First-principles data

Task: estimate the LDA result for Sc2HfZrRh12 (space group I4/mmm).
Answer: density of states within about 0.4 eV of the Fermi level 0.978 states/eV per atom

Q: What does r2SCAN+rVV10 give for Ni2GaP (space group P21/c)?
A: The density of states within about 0.4 eV of the Fermi level is 0.304 states/eV per atom.

Task: estimate the LDA result for L12 MnPt$_3$ (space group Pm$\bar{3}$m, cubic).
Answer: density of states within about 0.4 eV of the Fermi level 0.915 states/eV per atom, spin polarisation near the Fermi level 43.70 % and largest spin moment on one atom 3.561 μB
In the lab, it shows an ordered moment of 3.6 μB (Cu3Au type, for Mn, 77 K, neutron diffraction and magnetization).

Q: What does r2SCAN+rVV10 give for substitutional molybdenum on the ruthenium site (MoRu) in Ta$_2$RuPt (space group I4/mmm, tetragonal) (1 in 8)?
A: The density of states within about 0.4 eV of the Fermi level is 0.721 states/eV per atom.